DFT results

PBEsol gives the neutral point defect Va_F in tetragonal Cu2NF in P-4m2 (supercell size: 32 atoms, reference: pure elements) (remark: doubtful: it includes the strain energy of another functional's geometry) a ΔE_f of 3.88 eV. r²SCAN predicts that a neutral Se vacancy (site 2 of 7) in Hf3TaSe7Te in P3m1 (36-atom cell, from the pure elements) (remark: doubtful: it includes the strain energy of another functional's geometry) has a ΔE_f of 2.55 eV. MACE-MPA-0 (machine-learned potential) predicts that the neutral point defect O_i in monoclinic zirconium oxide in P2_1/c (Zr-rich environment, 24 atoms per supercell) has a ΔE_f of 6.81 eV. PBEsol gives a neutral Al-on-Ni antisite (9-fold site) in YNiAl in P-62m (27-atom cell, from the pure elements) a ΔE_f of 0.44 eV.